Calculated properties

At the rev-vdW-DF2 level, the band of the Zr-O stretch of OH bonded to Zr (mixed with the bend of OH bonded to Zr; 2 modes per cell) at the reacting site before the step Zr-O-H* + HfCl4 → Zr-O-HfCl3* + HCl (earlier: ZrCl4 binds at O-H and loses Cl as HCl, then H2O replaces the grafted group's Cl with OH, releasing HCl (three times)) on Q³ α-cristobalite SiO2(101) surface (4.9 SiOH nm⁻²) (simulation cell of 1.6 nm²) (remark: not checked against measurements; less sure, as it couples to atoms that were held) shows an I_IR per cell (E ⊥ surface) of 4.5 km/mol.
According to r²SCAN+rVV10, the HfSSe/SnS2 heterobilayer (HfSSe on top, ordered S-Hf-Se from the bottom) at the midpoint between the AbC AcB and AbC BaC stackings (stacking order: bottom → top, anions: uppercase, in-plane lattices: strained to match) (remark: not checked against measurements) has a stacking energy ΔE_stack relative to the AbC AcB registry of 8.40 meV per unit cell, a vertical distance between the nearest atomic planes of adjacent layers of 3.182 Å and an electrostatic potential offset between vacuum plateaus (top minus bottom) of -37.0 mV.
According to B3LYP-D4/C-PCM, the third transition state in the aqueous oxidation of the Ge-Ge bond of Ge(OH)2-Ge on an edge of a ten-atom cage cut from germanium and capped with H, as on a (100) face (a cluster model of germanium) by peracetic acid (3 further explicit waters, etchant at 1 mol/L, multistep oxidation; at this point: 2 Ge-O bonds form, Ge-Ge breaks and O-O breaks) has a Ge–Ge(leaving group) distance of 2.562 Å, an imaginary frequency magnitude of 460 1/cm, an incipient Ge–O bond length of 3.246 Å and an angle between the incoming and leaving groups at the reaction center of 93 °.
At the HSE06-D3(BJ)//r²SCAN+rVV10 level, the etch step (*Ge)GeCl3 + Cl(g) → *Ge• + GeCl4(g) (Cl• breaking the last Ge-Ge back bond) on (111) surface of germanium with one H atop every top-layer Ge atom (cell area 1.25 nm²) (remark: this method missed its lab check on barriers; a barrierless path may exist; any barrier to the etchant's arrival is left out; its electronic state is in doubt; semilocal DFT tends to lower or remove radicals' barriers; the saddle covers only a later part of the step; without the halogen atom's spin-orbit coupling) shows an energy of the TS referenced to the separated reactants of -0.88 eV.
According to HSE06+D3(BJ)//r²SCAN+rVV10, Ir4 on F-terminated α-Al2O3(0001) (bridging F density 15.3 nm⁻²) (adsorption only, no surface reaction) (remark: the same calculation in r2SCAN+rVV10 missed its lab check) has a total energy difference, heaped or upright configuration minus flat-lying configuration of 0.03 eV.
At the HSE06 (partly with r²SCAN force constants) + T-matrix and Boltzmann transport level, substitutional Sb on the Se site in zinc monoselenide (BTE-RTA, T = 300 K, q = -1, n_def = 1e20 cm⁻³, carrier-phonon scattering not included) (remark: the same calculation in r2SCAN missed its lab check on dopants that give free carriers; the defect's scattering is probably a little low; the change in the bonds probably reaches beyond the atoms calculated) shows a frequency at which the cumulative κ_L reaches 50% of its total of 1.4 THz and a phonon mean free path ℓ at which the normalised accumulated κ is 50% of 95 nm.
At the LAK on r²SCAN geometries level, an O atom (bonded to 2 Ga and 1 Zn at 1.83 to 1.92 Å) in amorphous oxide of Ga and Zn in the atomic ratio 1:2 (undefected host, quenched structure no. 3) (remark: such values missed their lab check; a learned potential made the glass) shows a ¹⁷O quadrupole coupling C_Q (eQV_zz/h) of 3.97 MHz.
According to r²SCAN+rVV10, one Cr adatom at the triangular-microfaceted B step of the Hf(0001) surface (remark: this method missed its lab check on metal adatoms; the slab's magnetism may be an artefact) has an E_ads(step foot) relative to the gas-phase atom (negative = exothermic) of -3.445 eV.
According to HSE06 on r²SCAN+rVV10 geometries, a free-standing (100) film of 6 cation layers cut from non-polar orthorhombic (Pbcn) Hf0.5Zr0.5O2 (indexed on a 4.9 × 5.7 × 5.2 Å cell, Hf and Zr in alternate planes, with 2 H2O taken up on each face per 30 Å² cell) (remark: not checked against measurements; the bare film is only metastable; sensitive to the arrangement of H) has an ionisation potential shift relative to the clean slab (measured from the bulk valence band maximum, averaged over the two faces) of -0.39 eV.
According to transition-state theory with Eckart tunneling on ωB97M-V//ωB97X-D3(BJ), the homogeneous gas reaction in which SnCl4 and Ga(CH3)3 swap ligands to yield Sn(CH3)Cl3 and Ga(CH3)2Cl (remark: not checked against measurements) has a decadic logarithm of the fraction of reactive collisions in the infinite-pressure limit at 100 °C of -8.1, a decadic logarithm of the fraction of reactive collisions in the infinite-pressure limit at 200 °C of -7.6, a decadic logarithm of the fraction of reactive collisions in the infinite-pressure limit at 300 °C of -7.2 and a decadic logarithm of the fraction of reactive collisions in the infinite-pressure limit at 400 °C of -6.8.
According to LAK with a full core hole on r²SCAN geometries, an O atom (neighbours Ga at 1.87 Å (which has 4 O), Ga at 1.92 Å (5 O), Ga at 1.94 Å (4 O), In at 2.62 Å (6 O)) in amorphous mixed oxide of indium, gallium and zinc in the atomic proportions 1:4:1 (quenched sample no. 2, free of defects, convolved with a 1 eV broadening function, energies calibrated on the observed peak of ZnO) (remark: not checked against measurements; a learned potential made the glass) has an O K-edge absorption cross section at the 1st of 2 peaks of 1.33 Mb and an absolute height of the 2nd of 2 peaks in the oxygen K-edge absorption spectrum of 1.14 Mb.
According to rev-vdW-DF2//r²SCAN+rVV10, Sn(NMe2)4 adsorbed on bare bixbyite Y2O3(111) (coverage 0.52 per nm², intact) (remark: not checked against measurements) has an E_slab+ads − E_slab − E_ads,free of -2.39 eV.